crystal; space group; system; functional; remark; result
ScGaAl2N4 (scandium gallium aluminum nitride); #10; -; DFT-r2SCAN; -; volume 9.4 Å^3/atom
RuRh2Pt intermetallic; #119; +0.5% uniaxial strain along [001]; WC; -; volume 13.9 Å^3/atom
hexagonal SrAl2O4; #182; -; MVS; -; electron effective mass m* 0.47 m_0
Al4CO4; #36; +2.25% uniaxial strain along [001]; DFT-HSE06; -; "calculated minimum direct energy gap 5.191 eV; E_strain 3.303 meV per atom; axial stress under uniaxial loading (tensile positive) 3.864 GPa"
Bi2Sb2S3Te3; #166; -; optB88-vdW; doubtful: it includes the strain energy of another functional's geometry; E_form -0.30 eV per atom
Ca3GeF2; Cmcm; -; PBE0; without LO-TO splitting; highest Γ-point phonon frequency 442 cm⁻¹
W4Ru intermetallic; #139; -; BEEF-vdW; -; average DOS within approximately ±0.2 eV of the Fermi level 1.190 states/eV per atom
Ga4Al4TeSe7; #156; -; r2SCAN+D3(BJ); -; lowest optical-branch frequency at the BZ center (negative for an imaginary mode) 12.91 cm⁻¹